First-principles data

Task: estimate the r²SCAN+rVV10 result for a (001) slab of TiWO₄ in P2₁ (thickness t = 5.1 Å).
Answer: valence band maximum below the vacuum level 6.3 eV

Q: What does r2SCAN give for a (110) slab of PbSrSe₂ in P4/mmm (thickness t = 15.4 Å)?
A: The valence band maximum below the vacuum level is 4.4 eV.

Q: What does r2SCAN give for a (112̄0) slab of bismuth indate in R3c (thickness t = 11.7 Å)?
A: The valence band maximum below the vacuum level is 6.2 eV.

Task: estimate the HISS result for a free-standing 2D crystal of diantimony tritelluride in P3̄m1 (thickness of 3 layers).
Answer: valence band maximum below the vacuum level 5.0 eV